formula, case, theory, principal ¹³C hyperfine value (smallest in size) [MHz], principal ¹³C hyperfine value (middle in size) [MHz], principal ¹³C hyperfine value (largest in size) [MHz], core-polarization part of the isotropic ¹³C hyperfine coupling [MHz]
4H-SiC, "silicon-vacancy pair (Si_C–Va_C), 4H polytype, charge -1, spin 1/2, on the quasi-cubic site of C and the quasi-cubic site of C, about C1 symmetry, nucleus: C with 4 Si at 1.86 to 1.90 Å, 4.79 Å from the atom with the most spin", HSE, 10.2, 10.4, 15.9, -1.67